When monoclinic intermetallic LuY4Co4Al3 in Pm, No. 6 is calculated with DFT-r2SCAN, the total magnetic moment per atom is 0.01 μB per atom. When orthorhombic Mg2GaO2(BO3) in Pbam, No. 55 is calculated with DFT-r2SCAN, the total magnetic moment per atom is 0.00 μB per atom. When Zr2Os3Ga in P63/mmc is calculated with DFT (LDA), the total magnetic moment per atom is 0.00 μB per atom. We ran r2SCAN+D4 on trigonal Ge2As2Te5 in P-3m1, No. 164 and found that its total magnetic moment per atom is 0.00 μB per atom.